Calculated properties

Compound & Space group & Case & Method & Density of states N(E) averaged over approximately EF ± 0.2 eV [states/eV per atom] \\
\hline
AuNb & Cmme, #67 & (100) face, 3.6 Å thick & MS-PBEl & 0.831 \\